Hf2TaSe4Te2 (C2/m), sheet, 1 layer / r²SCAN+D3(BJ) / E_vac − EF: 4.8 eV